First-principles data

At the ωB97X-D3(BJ) level, the gas-phase abstraction AlH(CH3)2 + CH3 → Al(CH3)2 + CH4 shows a Hirshfeld charge q(Al) in the first product of 0.37 e, a distance between the newly bonded C and H atoms in the second product of 1.10 Å, a C-H Mayer BO (bond formed, product 2) of 1.00 and a q_Hirshfeld(C) in product 2 of -0.17 e.
At the ωB97X-D3(BJ) level, the gas-phase abstraction AlCl3 + SiH3 → AlCl2 + SiH3Cl shows a Hirshfeld charge q(Al) in the first product of 0.41 e, a distance between the newly bonded Si and Cl atoms in the second product of 2.05 Å, a Si-Cl Mayer BO (bond formed, product 2) of 1.13 and a q_Hirshfeld(Si) in product 2 of 0.34 e.
According to ωB97X-D3(BJ), the gas-phase abstraction Al(CH3CH(CH3)O)(CH3)2 + OH → Al(CH3C(CH3)O)(CH3)2 + H2O has a Hirshfeld charge q(Al) in the first product of 0.62 e, a distance between the newly bonded O and H atoms in the second product of 0.96 Å, an O-H Mayer BO (bond formed, product 2) of 1.00 and a q_Hirshfeld(O) in product 2 of -0.33 e.